- ordered Ga0.5Al0.5P0.5Sb0.5 [P3m1]: PET-MAD-S 1.6 (machine-learned potential) lowest optical phonon frequency at Γ (imaginary shown as negative) 61.41 cm⁻¹
- F3In [R-3c]: PBEsol lowest optical phonon frequency at Γ (imaginary shown as negative) 109.8 cm⁻¹, mean electronic dielectric constant ε_∞ 2.344, mean long-wavelength refractive index 1.531, refractive index difference n_e − n_o 0.017; vs experiment: refractive index = 1.453 (at 589 nm, only one index listed)
- ordered WSe1.75Te0.25 [P3m1], biaxially strained by -1.2% in the (0001) plane: PBE+D3(BJ) lowest optical phonon frequency at Γ (imaginary shown as negative) 18.27 cm⁻¹
- ordered In0.5Ga0.5S [P-6m2]: r2SCAN+D3(BJ) lowest optical phonon frequency at Γ (imaginary shown as negative) 26.41 cm⁻¹
- CoCu4Ru [R-3m]: MACE-MPA-0 (machine-learned potential) lowest optical phonon frequency at Γ (imaginary shown as negative) 86.51 cm⁻¹
- ZnTiO2Cl2 [Pmm2]: PBE+D3(BJ) lowest optical phonon frequency at Γ (imaginary shown as negative) 12.72 cm⁻¹
- ordered Hf0.5Zr0.5NbO4 [Pmm2]: SevenNet-l3i5 (machine-learned potential) lowest optical phonon frequency at Γ (imaginary shown as negative) -232.2 cm⁻¹
- Br2FRb [P4/mmm]: PBEsol lowest optical phonon frequency at Γ (imaginary shown as negative) 45.04 cm⁻¹
- ordered Hg0.5Mg0.5S0.75Se0.25 [P3m1]: SevenNet-l3i5 (machine-learned potential) lowest optical phonon frequency at Γ (imaginary shown as negative) 23.87 cm⁻¹
- KLaMoO4 [I4mm]: MACE-MPA-0 (machine-learned potential) lowest optical phonon frequency at Γ (imaginary shown as negative) -68.53 cm⁻¹
- Ge3S2Se [P-3m1]: PBEsol lowest optical phonon frequency at Γ (imaginary shown as negative) -85.87 cm⁻¹
- ordered Cd0.75Zn0.25Se [P21]: Stillinger-Weber (force field) lowest optical phonon frequency at Γ (imaginary shown as negative) 74.86 cm⁻¹
- Ge2OSn2Te [P4mm]: MACE-MPA-0 (machine-learned potential) lowest optical phonon frequency at Γ (imaginary shown as negative) -270.7 cm⁻¹
- C3HfSi2 [P3m1]: MACE-MPA-0 (machine-learned potential) lowest optical phonon frequency at Γ (imaginary shown as negative) -33.73 cm⁻¹
- trigonal Te [P3121]: PET-MAD-S 1.6+D3(BJ) (machine-learned potential) lowest optical phonon frequency at Γ (imaginary shown as negative) 85.29 cm⁻¹
- SnO2 [P42/nmc]: r2SCAN+SOC lowest optical phonon frequency at Γ (imaginary shown as negative) -51.35 cm⁻¹
- Lu3PbS4 [Pm-3m], in the Lu3ScS4 lattice: SevenNet-0 (machine-learned potential) lowest optical phonon frequency at Γ (imaginary shown as negative) 16.52 cm⁻¹
- Si2Zr [I4/mmm]: PET-OMAD-S (machine-learned potential) lowest optical phonon frequency at Γ (imaginary shown as negative) 183.2 cm⁻¹
- LaReSbBi [I4/mmm]: MACE-MPA-0 (machine-learned potential) lowest optical phonon frequency at Γ (imaginary shown as negative) -85.85 cm⁻¹
- Ag2CuNi3Sn2 [Pmm2]: SevenNet-l3i5 (machine-learned potential) lowest optical phonon frequency at Γ (imaginary shown as negative) 71.71 cm⁻¹
- PbSeTe5Zn5 [P3m1]: PET-MAD-S 1.6 (machine-learned potential) lowest optical phonon frequency at Γ (imaginary shown as negative) -27.12 cm⁻¹
- ordered CuGa0.5Al0.5O2 [P-3m1], +3% equibiaxial strain in (0001), other strain components zero: MACE-MPA-0 (machine-learned potential) lowest optical phonon frequency at Γ (imaginary shown as negative) 57.86 cm⁻¹
- ordered CaTi0.5Zr0.5O3 [P4/mcc]: SevenNet-l3i5 (machine-learned potential) lowest optical phonon frequency at Γ (imaginary shown as negative) -230.4 cm⁻¹
- spinel Li2MoO4: PBE lowest optical phonon frequency at Γ (imaginary shown as negative) 120.8 cm⁻¹
- NiRh2Ru [P3m1]: MACE-MPA-0 (machine-learned potential) lowest optical phonon frequency at Γ (imaginary shown as negative) 97.03 cm⁻¹
- Co3Mn2Pt [Cmmm]: SevenNet-0 (machine-learned potential) lowest optical phonon frequency at Γ (imaginary shown as negative) -50.06 cm⁻¹
- SSeSn, sheet: PBE lowest optical phonon frequency at Γ (imaginary shown as negative) -99.39 cm⁻¹
- CdAl3 [P-6m2]: PET-MAD-S 1.6 (machine-learned potential) lowest optical phonon frequency at Γ (imaginary shown as negative) 53.86 cm⁻¹
- AsNa3Se3 [R3c]: SevenNet-l3i5+D3(BJ) (machine-learned potential) lowest optical phonon frequency at Γ (imaginary shown as negative) 52.99 cm⁻¹
- ordered AlAs0.5Sb0.5 [R3m], biaxially strained by +1% in the (11-20) plane: PET-OMAD-S (machine-learned potential) lowest optical phonon frequency at Γ (imaginary shown as negative) 61.16 cm⁻¹
- α-cristobalite SiO2 [P41212], +2.4% uniaxial strain along [100]: PBEsol (remark: doubtful) lowest optical phonon frequency at Γ (imaginary shown as negative) 26.48 cm⁻¹
- ordered Hf0.25Zr0.75Si [Pm]: PET-MAD-S 1.6 (machine-learned potential) lowest optical phonon frequency at Γ (imaginary shown as negative) 120.6 cm⁻¹